Computed values

[DFT (PBE)] Be2Co3Lu (No. 191): net magnetization = 0.38 μB per atom
[r2SCAN+rVV10] Re2CuTlO8 (No. 164): net magnetization = 0.00 μB per atom
[DFT (PBE)] NbHfLaO6 (No. 5): net magnetization = 0.00 μB per atom
[r2SCAN meta-GGA] Rh3Nb3Ti2C (No. 193): net magnetization = 0.04 μB per atom
[r2SCAN meta-GGA] CdNi2Mg5Sm2 (No. 12) (remark: 4f moments left out): net magnetization = 0.00 μB per atom
[r2SCAN+D3] SbSeOF7 (P1): net magnetization = 0.00 μB per atom
[r2SCANh] Cu2PO4F (No. 70): net magnetization = 0.00 μB per atom
[r2SCAN meta-GGA] ZnAg2Cl4 (No. 11): net magnetization = 0.00 μB per atom
[DFT (PBE)] SnF2 (No. 92): net magnetization = 0.00 μB per atom
[r2SCAN+U] VCaNaF5 (No. 12): net magnetization = 0.00 μB per atom
[r2SCANh] CdLiNaSe2 (No. 156): net magnetization = 0.00 μB per atom
[r2SCAN meta-GGA] TaNaF6 (No. 148): net magnetization = 0.00 μB per atom
[r2SCAN meta-GGA] VMo4GeB2 (I4/mcm): net magnetization = 0.00 μB per atom
[r2SCAN meta-GGA] TlBa2SbO6 (R-3): net magnetization = 0.00 μB per atom
[r2SCAN meta-GGA] β-Ni2As2O7 (C2/m): net magnetization = 0.00 μB per atom
[r2SCAN+U] FeLa3SrLiO8 (No. 38): net magnetization = 0.00 μB per atom